Calculated properties

The neutral Ge<sub>Si</sub> defect (site 2 of 6) in monoclinic Si<sub>8</sub>CGe<sub>7</sub> [Cm, monoclinic] (32-atom cell) was studied in r²SCAN, where its mean outward displacement of first-shell atoms from the defect site equals 0.056 Å and its max. displacement of host atoms equals 0.064 Å. The neutral v<sub>Ni</sub> defect in orthorhombic intermetallic Ba<sub>4</sub>Ni [Fdd2, orthorhombic] (30-atom cell) was studied in r²SCAN, where its mean outward displacement of first-shell atoms from the defect site equals 0.142 Å and its max. displacement of host atoms equals 0.185 Å. The neutral Al<sub>Mn</sub> defect in tetragonal intermetallic TiMnAl<sub>2</sub> [P4/mmm, tetragonal] (32-atom cell) was studied in r²SCAN, where its mean outward displacement of first-shell atoms from the defect site equals 0.017 Å and its max. displacement of host atoms equals 0.084 Å. A neutral P vacancy in SrAl2P2 [P63/mmc] (40-atom cell) was studied in r²SCAN, where its mean outward displacement of first-shell atoms from the defect site equals -0.048 Å and its max. displacement of host atoms equals 0.058 Å. Within r²SCAN, a neutral Au vacancy in Ca2Ir3AuGe4 [P-4m2] (40-atom cell) is found to have a mean outward displacement of first-shell atoms from the defect site of -0.274 Å and a max. displacement of host atoms of 0.281 Å. Within r²SCAN, the neutral v<sub>Se</sub> defect (3-fold site) in tetragonal indium selenide (In<sub>2</sub>Se<sub>5</sub>) [I4/m, tetragonal] (28-atom cell) is found to have a mean outward displacement of first-shell atoms from the defect site of -0.356 Å and a max. displacement of host atoms of 1.485 Å. The neutral v<sub>Cu</sub> defect (site 2 of 2) in monoclinic intermetallic Pd<sub>2</sub>Cu<sub>3</sub> [C2/m, monoclinic] (30-atom cell) was studied in r²SCAN, where its mean outward displacement of first-shell atoms from the defect site equals -0.016 Å and its max. displacement of host atoms equals 0.093 Å. Within r²SCAN, the neutral v<sub>Pd</sub> defect (site 5 of 5) in tetragonal intermetallic YTi<sub>3</sub>Pd<sub>12</sub> [P4/mmm, tetragonal] (32-atom cell) is found to have a mean outward displacement of first-shell atoms from the defect site of -0.050 Å and a max. displacement of host atoms of 0.109 Å. The neutral v<sub>Al</sub> defect (site 2 of 5) in monoclinic In<sub>3</sub>Al<sub>5</sub>PAs<sub>7</sub> [Pm, monoclinic] (32-atom cell) was studied in r²SCAN, where its mean outward displacement of first-shell atoms from the defect site equals -0.046 Å and its max. displacement of host atoms equals 0.465 Å. Within PBEsol, a neutral Sc vacancy (10-fold site) in Sc8AgGa2 [C2/m] (33-atom cell) is found to have a mean outward displacement of first-shell atoms from the defect site of -0.212 Å and a max. displacement of host atoms of 0.852 Å. Within PBEsol, the neutral v<sub>Ir</sub> defect in tetragonal strontium magnesium iridium silicide (SrMg<sub>2</sub>Ir<sub>4</sub>Si<sub>4</sub>) [I-42m, tetragonal] (33-atom cell) is found to have a mean outward displacement of first-shell atoms from the defect site of 0.117 Å and a max. displacement of host atoms of 0.415 Å. Within r²SCAN, the neutral Co<sub>Fe</sub> defect in tetragonal intermetallic Mn<sub>3</sub>FeCo<sub>4</sub> [P4/mmm, tetragonal] (32-atom cell) is found to have a mean outward displacement of first-shell atoms from the defect site of -0.020 Å and a max. displacement of host atoms of 0.021 Å. The neutral v<sub>K</sub> defect (site 2 of 2) in trigonal potassium tantalum lead oxide (K<sub>3</sub>Ta<sub>2</sub>PbO<sub>9</sub>) [P-3m1, trigonal] (30-atom cell) was studied in r²SCAN, where its mean outward displacement of first-shell atoms from the defect site equals 0.019 Å and its max. displacement of host atoms equals 0.080 Å. Within r²SCAN, the neutral v<sub>Pb</sub> defect in monoclinic K<sub>2</sub>PbSeTe [P2<sub>1</sub>/m, monoclinic] (40-atom cell) is found to have a mean outward displacement of first-shell atoms from the defect site of 0.109 Å and a max. displacement of host atoms of 0.304 Å. Within r²SCAN, the neutral v<sub>Sn</sub> defect (6-fold site) in rhombohedral tin phosphide (Sn<sub>3</sub>P<sub>4</sub>) [R-3m, rhombohedral] (28-atom cell) is found to have a mean outward displacement of first-shell atoms from the defect site of -0.118 Å and a max. displacement of host atoms of 0.118 Å. A neutral Sn vacancy (site 2 of 3) in Sn4Ge4SSe7 [Pm] (32-atom cell) was studied in r²SCAN+rVV10, where its mean outward displacement of first-shell atoms from the defect site equals 0.103 Å and its max. displacement of host atoms equals 0.626 Å.